DFT results

Compound, Case, Method, Remark, Result
"Cu(100), with half a layer of Cl in fourfold hollows (c(2×2))", "reaction RuO4 → RuO3* + O*, 1.01 nm² cell", r2SCAN+rVV10, this method missed its lab check on barriers; a higher saddle may lie on the way; other bonds change too; the saddle may be that of another motion, transition-state energy relative to the adsorbed state 0.30 eV; ΔE_TS (vs. separated reactants) -0.06 eV
bare Co(0001) slab, "reaction Ru(cymene)(chd) → Ru(cymene)* + chd* (Ru(cymene)(chd) = (1,3-cyclohexadiene)(p-cymene)ruthenium), 1.47 nm² periodic slab model", rev-vdW-DF2//r2SCAN+rVV10, "r2SCAN+rVV10 missed its lab check on barriers; a lower, reacted state exists", transition-state energy relative to the adsorbed state 0.99 eV
a-HfO2 slab with 6.7 surface OH per nm², "reaction C4H11O3Si* + H2O → Si(nBu)(OH)3 + OH* at a full inhibitor layer of butyltrihydroxysilane (bound by Si(nBu)(OH)3 + OH* → SiC4H11O3* + H2O; 4.2 per nm²), 1.19 nm² periodic slab model", r2SCAN+rVV10, this method missed its lab check on layers' densities and losses; a higher saddle may lie on the way; a lower path may exist; one patch of a glass that a learned potential made; the reference surface relaxed to a lower form, transition-state energy relative to the adsorbed state 1.10 eV; ΔE_TS (vs. separated reactants) 0.22 eV
"Cu2O(100) with 5.6 bridging OH per nm² (a model of copper's native oxide), carrying the product of O-H* + MoO2(acac)2 → O-MoO2(acac)* + Hacac", "reaction MoO2(acac)* + H2 → MoHO2* + Hacac, 1.43 nm² periodic slab model", r2SCAN+rVV10, not checked against measurements; the precursor's own reaction is doubtful, transition-state energy relative to the adsorbed state 1.19 eV; ΔE_TS (vs. separated reactants) 1.08 eV; energy of the adsorbed products relative to the separated reactants 0.59 eV; reaction energy from the separated reactants to the separated products 1.54 eV; product desorption energy 0.95 eV
"TiN (100), bare", "reaction C12H28NSi* → CH3* + C11H25NSi* at a full inhibitor layer of (dimethylamino)dimethyl(octyl)silane (bound by SiMe2(nOct)(NMe2) → SiC12H28N* + ½ H2; 1.1 per nm²), 1.78 nm² periodic slab model", r2SCAN+rVV10, this method missed its lab check on layers' densities and losses; a higher saddle may lie on the way; the saddle may be that of another motion, ΔE‡ 1.92 eV
"Si(100)-(2×1), with one H on each dimer atom", "reaction Si-H* + Hf(MeCp)2Me(OMe) → Si-OMe* + HfH(MeCp)2Me (Hf(MeCp)2Me(OMe) = methoxo(methyl)bis(methylcyclopentadienyl)hafnium), 1.18 nm² cell", HSE06-D3(BJ)//r2SCAN+rVV10, r2SCAN+rVV10 missed its lab check on barriers; a higher saddle may lie on the way; an unconfirmed saddle, transition-state energy relative to the adsorbed state 1.45 eV; ΔE_TS (vs. separated reactants) 0.61 eV
amorphous Si3N4 bearing 4.3 fluorine atoms and 4.3 NH groups per square nanometer, "reaction N-H* + Mo(PhEt)2 → N-Mo(PhEt)(PhEt·H)* (Mo(PhEt)2 = bis(ethylbenzene)molybdenum), 1.16 nm² periodic slab model", optB88-vdW//r2SCAN+rVV10, r2SCAN+rVV10 missed its lab check on barriers; a lower path may exist; crowded by its periodic images; its edge-sharing tetrahedra may be unusually reactive; one patch of a glass that a learned potential made; the slab has a lower form, transition-state energy relative to the adsorbed state 2.08 eV
amorphous Al2O3 with adsorbed O-Ru(C6H6)(chd·H)* (OH density 7.2 per nm²) from the addition of Ru(C6H6)(chd) to O-H* with no gas-phase byproduct, "reaction Ru(C6H6)(chd·H)* + H2 → RuH(C6H6)* + chd·H2, 1.11 nm² periodic slab model", HSE06-D3(BJ)//r2SCAN+rVV10, not checked against measurements; a higher saddle may lie on the way; a lower path may exist; one patch of a glass that a learned potential made; the slab has a lower form, transition-state energy relative to the adsorbed state 0.67 eV; ΔE_TS (vs. separated reactants) 0.53 eV